First-principles data

We ran r2SCAN on orthorhombic IrCoHf [Imma, #74] and found that its ΔE_f is -0.61 eV/atom. When monoclinic PuSc2Cs3Te6 [C2/m, #12] is calculated with r²SCAN+rVV10, the ΔE_f is -1.47 eV/atom. When tetragonal Al4RuCaSi2 [P4/mmm, #123] is calculated with r2SCAN, the ΔE_f is -0.45 eV/atom. When tetragonal NpAcLi2F8 [I-4, #82] is calculated with r2SCAN, the ΔE_f is -3.92 eV/atom. When orthorhombic ZrEuS3 [Pnma, #62] is calculated with r2SCAN, the ΔE_f is -2.10 eV/atom. When rhombohedral Zn9ZrSc2 [R-3m, #166] is calculated with r2SCAN, the ΔE_f is -0.31 eV/atom. We ran r2SCAN on orthorhombic ZrLaS3 [Pnma, #62] and found that its ΔE_f is -2.16 eV/atom. When Y8SiSe3S3 [R-3m] is calculated with r2SCAN, the ΔE_f is -1.88 eV/atom. When tetragonal Ca4GeSb [P4/mmm, #123] is calculated with r2SCAN, the ΔE_f is -0.87 eV/atom. We ran r²SCAN+U+rVV10 on monoclinic Co2NaRbCl6 [C2/c, #15] and found that its ΔE_f is -1.45 eV/atom. We ran r2SCAN on tetragonal NbMg30CaO32 [P4/mmm, #123] and found that its ΔE_f is -2.89 eV/atom. When tetragonal Al2ZrHf2 [P4/mbm, #127] is calculated with r2SCAN, the ΔE_f is -0.38 eV/atom.